DFT results

When Bi3Mg2Sr2 [C2/m, #12] is calculated with r2SCAN+rVV10, the electron effective mass m* is 0.21 mₑ.